Computed values

InAlPSb [P2_1/m, #11] | HSE06 | density of states within about 0.2 eV of the Fermi level: 0.219 states/eV per atom
WRu3N4 [P3m1], on the lattice of WMo3N4 | HISS+SOC | density of states within about 0.2 eV of the Fermi level: 0.233 states/eV per atom
Mo3B4 [Immm, #71] | vdW-DF-cx | density of states within about 0.2 eV of the Fermi level: 0.442 states/eV per atom
HfAu4 [I4/m, #87] | LDA | density of states within about 0.2 eV of the Fermi level: 0.285 states/eV per atom
CaRuRhP2 [I-4m2], on the lattice of SrRuRhP2 | LAK | density of states within about 0.2 eV of the Fermi level: 0.305 states/eV per atom
BaCaAu2Ag2 [P-3m1, #164], P = 4 GPa | r²SCAN | density of states within about 0.2 eV of the Fermi level: 0.285 states/eV per atom
SrCd2Sn2 [I4/mmm] | PBEsol | density of states within about 0.2 eV of the Fermi level: 0.433 states/eV per atom | Drude plasma energy (mean over directions): 4.353 eV | Drude plasma energy (in the basal plane): 4.120 eV | Drude plasma energy (along c): 4.785 eV | resistivity times mean free path, ρλ (mean over directions): 18.11 10⁻¹⁶ Ω m² | resistivity times mean free path, ρλ (in the basal plane): 21.81 10⁻¹⁶ Ω m²
Sc3Ru2Tl [P4/mmm, #123] | r²SCAN | density of states within about 0.2 eV of the Fermi level: 0.446 states/eV per atom
BaTl2 [Imma] | LDA | density of states within about 0.2 eV of the Fermi level: 0.287 states/eV per atom
Sr2MgAu [R3m] | LDA | density of states within about 0.2 eV of the Fermi level: 0.704 states/eV per atom | mean Fermi velocity: 4.482 10⁵ m/s
Y2ZnIn [Fm-3m, #225], +1% isotropic strain within the (110) plane | LDA | density of states within about 0.2 eV of the Fermi level: 0.774 states/eV per atom | mean Fermi velocity: 3.087 10⁵ m/s
W3Si4 [I4/mmm, #139], +1.12% [110]/[001] shear strain | HSE06 | density of states within about 0.2 eV of the Fermi level: 0.160 states/eV per atom | energy relative to the unstrained cell: 1.264 meV/atom | shear stress: 2.643 GPa
Sc3As2S [P-3m1, #164], +1.2% isotropic strain within the (0001) plane | HSE06 | density of states within about 0.2 eV of the Fermi level: 0.252 states/eV per atom | energy relative to the unstrained cell: 3.217 meV/atom | mean in-plane stress, positive in tension: 2.127 GPa
RuCuAl4 [R-3m, #166] | optB86b-vdW | density of states within about 0.2 eV of the Fermi level: 0.377 states/eV per atom
Sr2MgAg [P4mm, #99] | OFR2 | density of states within about 0.2 eV of the Fermi level: 0.558 states/eV per atom | mean Fermi velocity: 4.790 10⁵ m/s
Mn2RhB2 [Cmmm] | LAK | density of states within about 0.2 eV of the Fermi level: 0.341 states/eV per atom | spin polarisation near the Fermi level: 38.52 % | largest spin moment on one atom: 3.274 μB